monoclinic PtSr2Ge (P2_1/m, No. 11); r2SCAN+rVV10; energy of formation -0.81 eV per atom
rhombohedral PdFe2MgO6 (R3, No. 146); r²SCAN; energy of formation -1.55 eV per atom
tetragonal TaMn7Ba24O40 (I-4m2, No. 119); r2SCAN+U; energy of formation -2.70 eV per atom
La(CN2)F (Cmcm); r2SCAN+rVV10; energy of formation -1.94 eV per atom
ellisite (Tl3AsS3) (R3m); r²SCAN; energy of formation -0.40 eV per atom
monoclinic PdLi2Br4 (C2/m, No. 12); r2SCAN+rVV10; energy of formation -1.13 eV per atom
CaNb2Ir2 (I4/mmm); r2SCAN+rVV10; energy of formation -0.50 eV per atom
rhombohedral SnLiCl3 (R-3, No. 148); r2SCAN+rVV10; energy of formation -1.51 eV per atom